Computed values

trigonal AlBNP (space group P3m1, trigonal), biaxially strained by -2% in the (0001) plane | LDA | lowest zone-centre optic mode frequency (negative when imaginary) 186.4 cm^-1
orthorhombic NbZrHf₂O₈ (space group Pmm2, orthorhombic), biaxially strained by +2% in the (001) plane | revPBE (remark: doubtful: the average over energy may be far from the value at the Fermi level itself, and can even change the other way) | DOS within ~0.4 eV of E_F 0.250 states/eV per atom
monoclinic PtTi₆ZrSi₈ (space group Pm, monoclinic), +0.75% strain applied along the [001] axis | r2SCAN | calculated band gap E_g 0.00 eV
cubic SnCsBr₃ (space group Pm3̄m, cubic) | PBEsol (remark: doubtful: the gap is so narrow that the bands may be inverted) | harmonic average of the effective mass of holes over crystal directions 0.029 m_e
cubic ZrHfSrBaO₆ (space group F4̄3m, cubic), biaxially strained by -1% in the (001) plane | r2SCAN | strain energy E_s 3.762 meV/atom | average in-plane stress (σ_xx + σ_yy)/2 (tensile > 0) -4.118 GPa
hexagonal Zn₂MgTe₃ (space group P6₃mc, hexagonal) | r2SCAN | lowest zone-centre optic mode frequency (negative when imaginary) 21.62 cm^-1
tetragonal In₄CuAg (space group I422, tetragonal), +3% strain applied along the [001] axis | LDA | calculated band gap E_g 0.00 eV
tetragonal Zr₂CaPbO₆ (space group P4/mmm, tetragonal) | rev-vdW-DF2 (remark: doubtful) | conduction-band effective mass 0.71 m_e
tetragonal Zr₂PbSrO₆ (space group I4̄2m, tetragonal) | PBEsol | formation enthalpy -2.94 eV atom⁻¹
orthorhombic CuAgO (space group Cmme, orthorhombic), -1% strain applied along the [001] axis | PBEsol (remark: doubtful) | b lattice parameter 7.598 Å | unit-cell edge length c 3.879 Å
La2FeCoSi2 (space group P-4m2) | PBE (remark: doubtful: the average over energy may be far from the value at the Fermi level itself, and can even change the other way) | DOS within ~0.2 eV of E_F 0.490 states/eV per atom
monoclinic Ge₃Si₃N₈ (space group C2, monoclinic), biaxially strained by +1.2% in the (010) plane | PBE0@PBE | calculated minimum direct band gap 4.921 eV